Simulation summary

## SbSeBr in P63mc
rev-vdW-DF2 results
formation energy: -0.55 eV/atom